formula	method	remark	result
C_Te + V_Te (same atomic plane) in a free-standing 2H-MoTe₂ ML	DFT-HSE06	not checked against measurements	formation energy when neutral (from graphite and solid Te) 5.29 eV
Al_Sn in free-standing monolayer SnO	DFT-HSE06	a lower bound, as the guest's own compounds aren't counted; not checked against measurements	E_form of the neutral defect, Sn-rich, Al reference: fcc bulk -1.49 eV; E_form of the neutral defect, O-rich, Al reference: fcc bulk -3.85 eV
As_Ga in free-standing monolayer GaSe	r2SCAN+rVV10	a lower bound, as the guest's own compounds aren't counted; not checked against measurements	formation enthalpy of the neutral defect in the Ga-rich limit, with the As chemical potential set by solid As 2.46 eV; formation enthalpy of the neutral defect in the Se-rich limit, with the As chemical potential set by solid As 1.20 eV